DFT results

r2SCAN with HSE06 band edges gives the ErAs/4H-SiC(0001̄) interface (remark: this method failed its lab check; 4f levels left out) a Schottky barrier Φn of 2.78 eV and a Schottky barrier Φp of 0.36 eV.